Computed values

crystal	space group	theory	result	lab value
NbSiC₂	#186	PET-MAD-S 1.6 (machine-learned potential)	Hill-averaged shear modulus GH 97.51 GPa; Young's modulus (Voigt–Reuss–Hill average) 251.7 GPa; c11 356.5 GPa; c12 84.79 GPa; c13 128.5 GPa; c33 419.4 GPa	-
ilmenite-type TaLiO₃	-	PBEsol	Hill-averaged shear modulus GH 43.48 GPa; Young's modulus (Voigt–Reuss–Hill average) 112.0 GPa; c11 232.4 GPa; c12 111.2 GPa; c13 18.56 GPa; c33 117.0 GPa	TaLiO3 (R3c): Young's modulus = 200 GPa (approximate value); TaLiO3 (trigonal, R3c): shear modulus = 92.02 GPa (298 K, Hill average of single-crystal elastic constants)
AlAs	-	PBE	Hill-averaged shear modulus GH 39.86 GPa; Young's modulus (Voigt–Reuss–Hill average) 99.90 GPa; c11 104.0 GPa; c12 49.11 GPa; c44 51.21 GPa; Poisson's ratio (Hill) 0.253	shear modulus = 44 GPa, Young's modulus = 116 GPa, C11 = 119.9 GPa (zincblende), C12 = 57.2 GPa (zinc blende, 300 K), C44 = 57 GPa (zincblende, 298 K), Poisson's ratio = 0.27
ordered Si₀.₅Ge₂.₅N₄	#82	PET-OMAD-S+D3(BJ) (machine-learned potential)	Hill-averaged shear modulus GH 102.1 GPa; Young's modulus (Voigt–Reuss–Hill average) 262.6 GPa; highest zone-center phonon frequency of the computed cell 879.4 cm^-1; enthalpy of mixing ΔH_mix from the I-43d end members Si₃N₄ and Ge₃N₄ 3.210 meV atom⁻¹; Poisson's ratio (Hill) 0.286; empirically estimated Vickers hardness 15.42 GPa	-
rock-salt PbSe	-	PBEsol	Hill-averaged shear modulus GH 29.43 GPa; Young's modulus (Voigt–Reuss–Hill average) 74.66 GPa; c11 135.3 GPa; c12 12.98 GPa; c44 17.16 GPa; Poisson's ratio (Hill) 0.269	shear modulus = 25.9 GPa (clausthalite), Young's modulus = 65.2 GPa (300 K, ultrasonic pulse-echo), C11 = 117.8 GPa (cubic, single crystal, 298 K), C12 = 19.3 GPa (rock salt, 298 K), C44 = 15.9 GPa (rock salt, 298 K), Poisson's ratio = 0.29 (rock salt, ultrasonic sound velocity)
GaScO₃	#161	PBEsol	Hill-averaged shear modulus GH 77.87 GPa; Young's modulus (Voigt–Reuss–Hill average) 205.2 GPa; c11 329.6 GPa; c12 172.0 GPa; c13 116.5 GPa; c33 253.2 GPa	-
Sn2GeSi5	Amm2	PBEsol	Hill-averaged shear modulus GH 44.26 GPa; Young's modulus (Voigt–Reuss–Hill average) 110.5 GPa; highest zone-center phonon frequency of the computed cell 461.1 cm^-1; enthalpy of mixing ΔH_mix from the Amm2 end members Ge₃Si₅ and Sn₃Si₅ -13.65 meV atom⁻¹; Poisson's ratio (Hill) 0.248; empirically estimated Vickers hardness 6.683 GPa	-
ZnCd₄S₃Se₂	#44	PET-OMAD-S (machine-learned potential)	Hill-averaged shear modulus GH 18.70 GPa; Young's modulus (Voigt–Reuss–Hill average) 50.68 GPa; Poisson's ratio (Hill) 0.355; longitudinal sound speed in the polycrystalline material 4.017 km/s; transverse elastic wave velocity in the polycrystal 1.903 km/s; θD from elastic constants 218.8 K	-